First-principles data

When the gas-phase oxidative addition Ru(dmbd)(CO)2 + CH3CH2I → Ru(C2H5)(dmbd)I(CO)2 (dmbd: 2,3-dimethylbutadiene) is calculated with ωB97M-V//ωB97X-D3(BJ), the ratio of the Eckart tunneling-corrected to the uncorrected rate constant for the highest TS at 100 °C is 1.1, the ratio of the Eckart tunneling-corrected to the uncorrected rate constant for the highest TS at 200 °C is 1.1, the ratio of the Eckart tunneling-corrected to the uncorrected rate constant for the highest TS at 300 °C is 1.1 and the ratio of the Eckart tunneling-corrected to the uncorrected rate constant for the highest TS at 400 °C is 1. We ran ωB97M-V//ωB97X-D3(BJ) on the gas-phase ligand exchange Ir(acac)(CO)2 + Al(CH3)2Cl → IrCl(CO)2 + Al(acac)(CH3)2 (acac: acetylacetonate) and found that its ratio of the Eckart tunneling-corrected to the uncorrected rate constant for the highest TS at 100 °C is 1, its ratio of the Eckart tunneling-corrected to the uncorrected rate constant for the highest TS at 200 °C is 1, its ratio of the Eckart tunneling-corrected to the uncorrected rate constant for the highest TS at 300 °C is 1 and its ratio of the Eckart tunneling-corrected to the uncorrected rate constant for the highest TS at 400 °C is 1.